First-principles data

Within r²SCAN with HSE06 band edges, a Co dopant on a Ca site in SrCaNF in R3m, no. 160 is found to have a zero-phonon line energy E_ZPL for capture of a hole by the defect with charge 0 of 1.68 eV, a lattice reorganization energy λ (h⁺ capture, initial q = 0) of 0.74 eV, a mean phonon energy ħω for hole capture at q = 0 of 55 meV, a lower-bound Huang-Rhys factor for capture of a hole by the defect with charge 0 of 13.4, a classical hole capture barrier from the configuration coordinate diagram (initial charge 0) of 0.30 eV and a photoluminescence peak energy for radiative recombination of a valence-band hole with the defect in charge state 0 of 0.94 eV.
A B vacancy defect in yttrium metaborate (YB₃O₆) in Ibam, no. 72 (Wyckoff position 4b at (0.5, 0, 0.25), most favourable chemical potential limit for the defect) was studied in r²SCAN with HSE06 band edges (remark: further charges may be stable), where its formation energy at the VBM for charge state -3 equals 12.04 eV.
the (101̄0) Al₂WO₆ surface in P3̄1m, no. 162 (AlO₂ termination above WO₂, from the bulk band edges) was studied in DFT-r2SCAN, where its ionisation energy equals 6.16 eV.
A Ta dopant on a Zr site neighboring a Zr vacancy defect in monoclinic zirconia was studied in PBE0 (remark: v_Zr can rearrange into a lower defect), where its pair binding energy (Ta(Zr)• + v(Zr)′′′′ → (Ta(Zr)–v(Zr))′′′, energy released on pairing) equals 1.04 eV.
A randomly mixed alloy of Zr₅Si₁.₅Ir₁.₅ in P6₃/mcm, no. 193 was studied in DFT-r2SCAN, where its ΔEf equals -0.78 eV per atom.
Within DFT-HSE06, the (010) surface plane of lanthanum tantalate (LaTaO₄) in Cmc2₁, no. 36 (O termination above La, from the bulk band edges) is found to have an electron affinity χ of 2.25 eV.
Within r²SCAN+rVV10, Yb(OH)₂Cl in Pnma, no. 62 is found to have a calculated monolayer energy gap of 0.70 eV and a calculated SOC-included band gap Eg of the monolayer of 0.70 eV.
Within DFT-r2SCAN, the (100) Ag₃Sn surface in Fm3̄m, no. 225 (half a plane of Ag termination above AgSn) is found to have an azimuthally averaged tensile surface stress of 1.0 N/m.
Within DFT-HSE06, the (101̄0) SrAlSiH surface in P3m1, no. 156 (Sr termination above Si, from the bulk band edges) is found to have an electron affinity χ of 1.30 eV.
Within r²SCAN with HSE06 band edges, CuGa₂AsS₂ in I4̄m2, no. 119 is found to have a p-type Fermi-level pinning energy relative to the valence band maximum of 0.03 eV and an n-type doping limit below the CBM of -0.16 eV.
Within DFT-r2SCAN, the (01-12) surface of Cu4SnP10 in R3m (ending in half a plane of CuP2 over Sn, from the bulk band edges) is found to have an ionisation energy of 5.20 eV.
Within DFT-r2SCAN, the (001) surface of Mo9O26 in P2/c (ending in O over O and MoO) is found to have a work function φ of 6.52 eV.